{"formula": "WSeTe", "sg": "Cmc2_1, #36", "xc": "r²SCAN+rVV10", "remark": "doubtful: it includes the strain energy of another functional's geometry", "energy relative to the Pnnm order [meV/atom]": 15.28}